Computed values

At the r2SCAN level, BaTiO3 (P4mm, No. 99) (tetragonal perovskite structure, in shear on (001) along [010], other stresses relaxed) (remark: in r2SCAN the structure is unstable, or nearly so, even before it's strained) shows a distance between the Ti-O neighbours that the load stretches most (at 10.5% shear strain) of 2.211 Å, a distance between the Ti-O neighbours that the load stretches most (at 12.2% shear strain) of 2.198 Å, a distance between the Ti-O neighbours that the load stretches most (at 13.1% shear strain) of 2.190 Å, a distance between the Ti-O neighbours that the load stretches most (at 14% shear strain) of 2.182 Å, a distance between the Ti-O neighbours that the load stretches most (at 15.8% shear strain) of 2.162 Å and a distance between the Ti-O neighbours that the load stretches most (at 17.5% shear strain) of 2.144 Å.